Simulation summary

r2SCAN+rVV10 with HSE06 band edges predicts that Sr on Ag's site in AgVO3·H2O (Pnma) (in the growth that favours it most) has an E_f(q = +1, EF = E_VBM) of -0.86 eV, an E_f(q = 0, EF = E_VBM) of 1.39 eV and an E_f(q = -1, EF = E_VBM) of 4.22 eV.
r2SCAN with HSE06 band edges predicts that interstitial O in Li2Mg2(SO4)3 (#60) (in the growth that favours it most) has an E_f(q = +2, EF = E_VBM) of 2.19 eV, an E_f(q = +1, EF = E_VBM) of 1.94 eV, an E_f(q = 0, EF = E_VBM) of 3.67 eV, an E_f(q = -1, EF = E_VBM) of 7.49 eV and an E_f(q = -2, EF = E_VBM) of 11.69 eV.
r2SCAN with HSE06 band edges predicts that Ca-site La in monocalcium gallate (#33) (site 4a at 0.11 0.0 0, in the growth that favours it most) has an E_f(q = +1, EF = E_VBM) of -3.62 eV and an E_f(q = 0, EF = E_VBM) of 1.21 eV.
r2SCAN+rVV10 with HSE06 band edges predicts that Se-site O in SrTeSe2 (#6) (site 2c at -0.01 0.25 0.65, in the growth that favours it most) (remark: further charges may be stable) has an E_f(q = 0, EF = E_VBM) of 1.17 eV and an E_f(q = -2, EF = E_VBM) of 2.65 eV.
r2SCAN+rVV10 with HSE06 band edges predicts that Se-site F in Ag3SbSe2S2 (#5) (in the growth that favours it most) has an E_f(q = +1, EF = E_VBM) of 0.57 eV and an E_f(q = -1, EF = E_VBM) of 2.05 eV.
r2SCAN with HSE06 band edges gives Cd vacancy in AgCd2GaS4 (I-42m) (in the growth that favours it most) (remark: further charges may be stable) an E_f(q = -2, EF = E_VBM) of 3.77 eV.
r2SCAN+rVV10 with HSE06 band edges predicts that Hf vacancy in 1T-HfSe2 (P-3m1) (in the growth that favours it most) has an E_f(q = +2, EF = E_VBM) of 2.37 eV, an E_f(q = +1, EF = E_VBM) of 2.62 eV, an E_f(q = 0, EF = E_VBM) of 2.56 eV, an E_f(q = -1, EF = E_VBM) of 3.21 eV and an E_f(q = -2, EF = E_VBM) of 3.62 eV.
r2SCAN with HSE06 band edges predicts that O-site C in InSiO3 (#162) (in the growth that favours it most) has an E_f(q = -2, EF = E_VBM) of 11.03 eV.